Calculated properties

Calculations on GaAs–25% AlAs solid solution with 10^18.55 cm⁻³ Be doping, grown at 400 °C (anion share 0.5) with our DFT code (r²SCAN) (remark: in holes, at the solubility limit) yield a log10 of the doping limit in cm⁻³ of 19.54. Calculations on orthorhombic RuLaGe in Cmcm with DFT (r2SCAN) yield a magnetic moment of 0.00 μB per atom. With RPBE, we obtain for a tetragonal Zn2PtPd(111) slab in P4/mmm a DFT-RPBE adsorption energy E_ads of C of 4.00 eV, a RPBE-calculated adsorption energy E_ads for CH3 of 0.97 eV and a ΔE_C* − ΔE_CH3* from RPBE of 3.03 eV. With r²SCAN+rVV10, against HSE06's band edges, we obtain for a vacant Rb site (VRb) in tetragonal LiRbS in P4/nmm a donor ionisation energy (E_C − E_D) of 3.95 eV, an acceptor CTL w.r.t. VBM of 0.74 eV and a deepest defect level measured from the nearest band edge of 0.74 eV. With r²SCAN+D4, we obtain for orthorhombic Bi3O3SBr in Pmn21 a magnetic moment of 0.00 μB per atom. Calculations on tetragonal Ni2LuHo2 in P4/mbm with DFT (r2SCAN) yield a heat of formation of -0.32 eV atom⁻¹. With r²SCAN+rVV10, we obtain for tetragonal TlOCl in P42/nmc a magnetic moment of 0.00 μB per atom. With r²SCAN+rVV10, we obtain for trigonal PbInAu3 in P-3m1 a formation energy with respect to competing phases of 51 meV per atom and a density of states at the Fermi level of 0.32 per eV per atom. Calculations on tetragonal AlSbO4 in I41md with DFT (r2SCAN) yield a magnetic moment of 0.00 μB per atom. With VASP (PBEsol with hybrid band edges), we obtain for GaSe, doped with 10^17.5 cm⁻³ Zn, grown at 900 °C with anion share 0.65 a log₁₀ of the hole density in cm⁻³ of 14.35, a log₁₀ solid solubility (cm⁻³) of 18.68 and a chemical-potential supersaturation of -0.496 eV. Calculations on NaAs4O6I in P6/mmm with optB86b-vdW yield a heat of formation of -1.29 eV atom⁻¹. Calculations on the TaN–HfO2–SiO2 heterostructure with 2.4 nm of HfO2, 0.7 nm of SiO2, an oxygen plane hosting 3 N and a contact plane hosting 4 Hf with VASP (PBE) yield a V_T of -0.303 V and an effective work function of 3.91 eV. Calculations on tetragonal Al2NpSi in P4/mmm with DFT (r2SCAN) yield a heat of formation of -0.35 eV atom⁻¹. With PBEsol against the same mixture, we obtain for tetragonal Ag3Te2 in P4/nmm (compare: mixture) a PBEsol energy relative to the mixture of competing phases of 65 meV per atom. With DFT (r2SCAN), we obtain for cubic Ca4B6O13 in I-43m a theoretical density of 2.92 g/cm³, a formation energy with respect to competing phases of 101 meV per atom and a cohesive energy of the solid of 6.47 eV atom⁻¹. With DFT (r2SCAN), we obtain for rhombohedral Pt2YPr2 in R-3 an average volume per atom of 26.1 Å^3/atom.